Calculated properties

At the r²SCAN+rVV10 level, KMgPO4·6H2O (space group P21) shows a net magnetic moment μ of 0.0 Bohr magnetons per atom.